Within r²SCAN, Ca3Au4Sn (R-3m) is found to have a unit-cell parameter a of 5.027 Å and a unit-cell parameter c of 24.77 Å.
Within r²SCAN, O_{H} (12-fold site) in trigonal Ba2H3Br (P-3m1) (3.7% O substitution) (remark: doubtful) is found to have a cell spin magnetic moment of 0.500 μB and a largest single-site spin moment (m_max) of 0.058 μB.
orthorhombic Ag3PSe4 (Pmn2_1) was studied in LDA, where its calculated E_gap equals 0.2 eV.
Within r²SCAN, monoclinic CdCu2GeSeS3 (Cm) is found to have a ρ_calc of 4.917 g/cc, a nearest-neighbor distance averaged over all atoms of 2.317 Å, a unit-cell parameter a of 7.877 Å, a b lattice parameter of 7.865 Å, a unit-cell parameter c of 6.582 Å and an angle between the a and c axes of the conventional cell of 126.2 degrees.